crystal & symmetry & theory & result \\
\hline
ordered Hf0.75Zr0.25Mn2 & R3m & r²SCAN & magnetisation 0.034 T; spin polarisation at Fermi level 10 % \\
O6SbTc2 & C2/c & r²SCAN & volume 12.0 Å³/atom \\
Cs2Cu2Te4Zr & C222 & r²SCAN+rVV10 & mean electron effective mass 0.62 m_e \\
CaYIn & P63/mmc & r²SCAN & interband ε2 (0.5 eV) 16; interband ε2 (0.75 eV) 21; interband ε2 (1 eV) 28; interband ε2 (1.25 eV) 34; interband ε2 (1.5 eV) 35; interband ε2 (2 eV) 17 \\